| compound | space group | system | theory | remark | result | experiment |
|---|---|---|---|---|---|---|
| LiTeBr4 | Cccm | - | r²SCAN+rVV10 | - | G-modulus 13 GPa; tensile modulus 34 GPa | - |
| (110)-oriented columbite CaNb2O6 surface | - | - | DFT-r2SCAN | - | surface energy per unit area 1.01 J m⁻² | - |
| Na3Ga3Te2O12 garnet | - | - | DFT-r2SCAN | - | clamped-ion permittivity ε∞ computed with the r2SCAN functional 3.37 | - |
| BaSnSi3O9 | P-6c2 | - | DFT-r2SCAN | - | density 4.12 g/cc; formation energy ΔEcp relative to the most competing phases -28 meV atom⁻¹; crystal binding energy relative to isolated atoms 6.10 eV per atom | - |
| Mn3NiP2 | Pmc2_1 | - | DFT-r2SCAN | - | density 6.24 g/cc; formation energy ΔEcp relative to the most competing phases -11 meV atom⁻¹; crystal binding energy relative to isolated atoms 4.13 eV per atom; N(EF) 0.16 per eV per atom | - |
| Ag8InGa7Se8S8 | P1 | - | r²SCANh | - | E_form -0.62 eV per atom | - |
| L12 HfPt3 | Pm-3m | neutral Pt vacancy | r²SCAN with the RPA's correction | - | RPA-corrected platinum vacancy formation energy 2.52 eV | - |
| Hf2ZrIrN | Cmcm | - | r²SCAN+rVV10 | - | K0 198 GPa | - |
| orthorhombic SiP2 | Pbam | - | r²SCAN+rVV10 | - | density 2.41 g/cc; formation energy ΔEcp relative to the most competing phases 23 meV atom⁻¹; crystal binding energy relative to isolated atoms 4.12 eV per atom | - |
| ordered Mg0.5Cd0.5Br2 | R-3m | - | r²SCAN+U, scaled to measurement | - | Mn²⁺ luminescence energy from r2SCAN+U 2.00 eV | - |
| Bi15Sc16MoS48 | R3 | - | DFT-r2SCAN | the magnetic order is undecided | largest local moment 1.99 μ_B; Js 0.02 T; lowest energy among non-FM spin configurations, referenced to FM 0.0 meV per magnetic atom | - |
| Ti3NbIn2N2 | P3m1 | - | DFT-r2SCAN | - | G-modulus 87 GPa; tensile modulus 220 GPa | - |
| Zn2TiO4 | Imma | - | DFT-r2SCAN | - | density 5.34 g/cc; formation energy ΔEcp relative to the most competing phases 31 meV atom⁻¹; crystal binding energy relative to isolated atoms 5.05 eV per atom | Zn2TiO4 (spinel, Fd-3m): density 5.12 g/cm³ |
| Bi3TaO7 | C222_1 | - | DFT-r2SCAN | - | clamped-ion permittivity ε∞ computed with the r2SCAN functional 6.01 | - |
| ScTiN2 | C2/m | - | DFT-r2SCAN | - | E_form -2.05 eV per atom | - |
| TiGeTe4 | Cmc2_1 | - | rev-vdW-DF2 | - | mean atomic volume 28.0 Å3/atom | - |